Simulation summary

Calculations on the reaction ZrCp2Cl2* + Al(CH3)3* → ZrCp2Cl* + Al(CH3)3Cl* on Al-terminated D023-ZrAl3(110) with RPBE//rev-vdW-DF2 (remark: this method puts whole depositions too far uphill) yield a ΔE$_{r}$ (each adsorbed species calculated separately) of 0.12 eV.
With RPBE//r²SCAN+rVV10, we obtain for the reaction WF4* → WF3* + F* (further dissociation; following WF6 → WF5* + F* and then WF5* → WF4* + F*; the grafted W is bonded to four W of the surface) on adsorbate-free W(110) (periodic surface cell, 1.13 nm²) (remark: not checked against measurements) a reaction energy, E(products) − E(reactants) of -0.19 eV and a reaction energy for forming the product at the most favourable site found of -0.31 eV.